Computed values

We ran LAK on r2SCAN geometries on an O atom (bonded to 2 In and 1 Ga; 3.82 Å from the defect) at an O vacancy holding one H (charge +1; as H on metal; the missing O was bonded to 2 In and 2 Zn; nearest metals Zn at 2.0 Å, Zn at 2.0 Å, In at 2.1 Å, Zn at 3.2 Å and Ga at 3.3 Å) in a-InGaZnO₄ (cooling rate 270 K/ps) (remark: such values missed their lab check; a learned potential made the glass; includes a lasting rearrangement of the glass) and found that its quadrupole coupling C_Q of ¹⁷O is 4.91 MHz.